Computed values

Task: estimate the r2SCAN+U result for V2O3 (P-1).
Answer: formation energy -2.5 eV per atom
When V2O3 (R-3c) is measured, the formation enthalpy is -290 kcal/mol (298 K).